Calculated properties

Compound	Space group	Case	Theory	Result
CaCu2SiAs	I4mm	-	DFT (PBEsol)	in-plane ρ0 × λ (⊥ c) 17.32 10⁻¹⁶ Ω m²; ρλ figure of merit for c-axis transport 22.56 10⁻¹⁶ Ω m²; Poisson's ratio (Hill) 0.253; longitudinal wave speed cL in a polycrystal 5.529 km s⁻¹; transverse sound velocity vt of the polycrystalline aggregate 3.179 km s⁻¹; Debye temperature (elastic) 414.4 K
BaGaGe	P-6m2	on the lattice of BaAuGe	DFT (PBEsol)	in-plane ρ0 × λ (⊥ c) 14.07 10⁻¹⁶ Ω m²; ρλ figure of merit for c-axis transport 42.10 10⁻¹⁶ Ω m²
SnScSr	P4/nmm	-	DFT (PBEsol)	in-plane ρ0 × λ (⊥ c) 19.86 10⁻¹⁶ Ω m²; ρλ figure of merit for c-axis transport 29.99 10⁻¹⁶ Ω m²; Poisson's ratio (Hill) 0.280; longitudinal wave speed cL in a polycrystal 3.872 km s⁻¹; transverse sound velocity vt of the polycrystalline aggregate 2.142 km s⁻¹; Debye temperature (elastic) 227.4 K
NiCuP	P4/nmm	-	DFT (PBEsol)	in-plane ρ0 × λ (⊥ c) 7.123 10⁻¹⁶ Ω m²; ρλ figure of merit for c-axis transport 8.950 10⁻¹⁶ Ω m²; Poisson's ratio (Hill) 0.428
RuRh2Al3	P4/mmm	-	DFT (PBEsol)	in-plane ρ0 × λ (⊥ c) 14.12 10⁻¹⁶ Ω m²; ρλ figure of merit for c-axis transport 19.12 10⁻¹⁶ Ω m²; Poisson's ratio (Hill) 0.260; longitudinal wave speed cL in a polycrystal 6.803 km s⁻¹; transverse sound velocity vt of the polycrystalline aggregate 3.877 km s⁻¹; Debye temperature (elastic) 543.8 K
bct In	-	-2% [001] uniaxial strain	PBEsol+D3(BJ)	in-plane ρ0 × λ (⊥ c) 6.479 10⁻¹⁶ Ω m²; ρλ figure of merit for c-axis transport 6.455 10⁻¹⁶ Ω m²
VTiC	P4/nmm	-	DFT (PBEsol)	in-plane ρ0 × λ (⊥ c) 8.692 10⁻¹⁶ Ω m²; ρλ figure of merit for c-axis transport 10.87 10⁻¹⁶ Ω m²; Poisson's ratio (Hill) 0.263; longitudinal wave speed cL in a polycrystal 8.451 km s⁻¹; transverse sound velocity vt of the polycrystalline aggregate 4.793 km s⁻¹; Debye temperature (elastic) 705.6 K
face-centered cubic Ag	-	biaxial ε∥ = +1.5%, (111) plane	SCAN+rVV10	in-plane ρ0 × λ (⊥ c) 8.681 10⁻¹⁶ Ω m²; ρλ figure of merit for c-axis transport 8.439 10⁻¹⁶ Ω m²
RhLaP	P-6m2	-	DFT (r2SCAN)	in-plane ρ0 × λ (⊥ c) 9.891 10⁻¹⁶ Ω m²; ρλ figure of merit for c-axis transport 48.69 10⁻¹⁶ Ω m²
AlCuMo2	P4/mmm	lattice parameters set to Ti2CuAl values	DFT (r2SCAN)	in-plane ρ0 × λ (⊥ c) 8.466 10⁻¹⁶ Ω m²; ρλ figure of merit for c-axis transport 15.40 10⁻¹⁶ Ω m²
face-centered cubic Pd	-	-1.6% [111] uniaxial strain	rSCAN	in-plane ρ0 × λ (⊥ c) 4.636 10⁻¹⁶ Ω m²; ρλ figure of merit for c-axis transport 3.867 10⁻¹⁶ Ω m²; strain energy Es 2.042 meV per atom; uniaxial normal stress (compression negative) -2.874 GPa
InSc2Mg	P4/mmm	-	DFT (r2SCAN)	in-plane ρ0 × λ (⊥ c) 15.79 10⁻¹⁶ Ω m²; ρλ figure of merit for c-axis transport 21.80 10⁻¹⁶ Ω m²
LaCuTe	P-6m2	on the lattice of LaPdTe	DFT (PBEsol)	in-plane ρ0 × λ (⊥ c) 77.53 10⁻¹⁶ Ω m²; ρλ figure of merit for c-axis transport 66.42 10⁻¹⁶ Ω m²
ZnIrMg	I4mm	-	DFT (r2SCAN)	in-plane ρ0 × λ (⊥ c) 16.20 10⁻¹⁶ Ω m²; ρλ figure of merit for c-axis transport 11.73 10⁻¹⁶ Ω m²
AlY2CaO	P4/mmm	-	DFT (PBEsol)	in-plane ρ0 × λ (⊥ c) 19.80 10⁻¹⁶ Ω m²; ρλ figure of merit for c-axis transport 33.94 10⁻¹⁶ Ω m²; Poisson's ratio (Hill) 0.209; longitudinal wave speed cL in a polycrystal 6.104 km s⁻¹; transverse sound velocity vt of the polycrystalline aggregate 3.704 km s⁻¹; Debye temperature (elastic) 443.9 K
Zn2V2C	R-3m	-	DFT (PBEsol)	in-plane ρ0 × λ (⊥ c) 14.54 10⁻¹⁶ Ω m²; ρλ figure of merit for c-axis transport 16.48 10⁻¹⁶ Ω m²; Poisson's ratio (Hill) 0.331; longitudinal wave speed cL in a polycrystal 5.576 km s⁻¹; transverse sound velocity vt of the polycrystalline aggregate 2.802 km s⁻¹; Debye temperature (elastic) 406.8 K
Zn2CuMg	I-4m2	lattice parameters set to MgAgZn2 values	DFT (PBEsol)	in-plane ρ0 × λ (⊥ c) 9.820 10⁻¹⁶ Ω m²; ρλ figure of merit for c-axis transport 10.38 10⁻¹⁶ Ω m²
rock-salt ZrN	Fm-3m	-1.5% [111] uniaxial strain	DFT (PBEsol)	in-plane ρ0 × λ (⊥ c) 6.577 10⁻¹⁶ Ω m²; ρλ figure of merit for c-axis transport 6.721 10⁻¹⁶ Ω m²; strain energy Es 2.804 meV per atom; uniaxial normal stress (compression negative) -5.005 GPa
Sn2Ir2Al	P-3m1	-	DFT (PBEsol)	in-plane ρ0 × λ (⊥ c) 17.05 10⁻¹⁶ Ω m²; ρλ figure of merit for c-axis transport 32.40 10⁻¹⁶ Ω m²; Poisson's ratio (Hill) 0.344; longitudinal wave speed cL in a polycrystal 4.431 km s⁻¹; transverse sound velocity vt of the polycrystalline aggregate 2.158 km s⁻¹; Debye temperature (elastic) 275.4 K
Ni2YMgSi2	P-3m1	-	DFT (PBEsol)	in-plane ρ0 × λ (⊥ c) 8.863 10⁻¹⁶ Ω m²; ρλ figure of merit for c-axis transport 16.99 10⁻¹⁶ Ω m²; Poisson's ratio (Hill) 0.264; longitudinal wave speed cL in a polycrystal 6.386 km s⁻¹; transverse sound velocity vt of the polycrystalline aggregate 3.614 km s⁻¹; Debye temperature (elastic) 481.8 K
RuHf2	I4/mmm	-	DFT (PBEsol)	in-plane ρ0 × λ (⊥ c) 7.997 10⁻¹⁶ Ω m²; ρλ figure of merit for c-axis transport 19.96 10⁻¹⁶ Ω m²
PtRh	R-3m	-	DFT (r2SCAN)	in-plane ρ0 × λ (⊥ c) 3.626 10⁻¹⁶ Ω m²; ρλ figure of merit for c-axis transport 3.524 10⁻¹⁶ Ω m²
GaInTe2	R-3m	-	DFT (PBEsol)	in-plane ρ0 × λ (⊥ c) 11.80 10⁻¹⁶ Ω m²; ρλ figure of merit for c-axis transport 12.77 10⁻¹⁶ Ω m²
Al2ScSi	I-4m2	-	DFT (r2SCAN)	in-plane ρ0 × λ (⊥ c) 14.28 10⁻¹⁶ Ω m²; ρλ figure of merit for c-axis transport 14.38 10⁻¹⁶ Ω m²